First-principles data

HfO2 (space group P21/c, #14), baddeleyite structure, axes a < b < c, β = 100°, in compression along [010], other stresses relaxed by HSE06 on r²SCAN geometries (remark: past the first instability in r2SCAN; on a coarse k-mesh that may miss the band edges) -> Eg at σ_max(r2SCAN) 5.89 eV
the Σ99 (557)[1-10] symmetric tilt grain boundary in diamond-cubic Ge by DFT-HSE06 (remark: from thin grains and few k-points, so it can be tenths of an eV off; a lower structure may exist; may depend on the cell's size) -> calculated band gap 0.85 eV, topmost occupied level with respect to the bulk VBM -0.19 eV, E_LUL − E_CBM,bulk -0.06 eV
SiC (space group P63mc, #186), 4H polytype, in uniaxial strain normal to (10-10), lateral lattice held by DFT-r2SCAN (remark: on a k-mesh that may miss the band edges) -> calculated bandgap under a tensile strain of 15% 1.40 eV, calculated bandgap under a tensile strain of 16.8% 1.38 eV, calculated bandgap under a tensile strain of 18% 1.41 eV, calculated bandgap under a tensile strain of 19.5% 1.45 eV, calculated bandgap under a tensile strain of 21% 1.58 eV
Σ51 (117)[1-10] symmetric tilt grain boundary in rock-salt MgO by DFT-r2SCAN (remark: from thin grains and few k-points, so it can be tenths of an eV off; the two grains' band edges are offset, which narrows the gap) -> calculated band gap 3.89 eV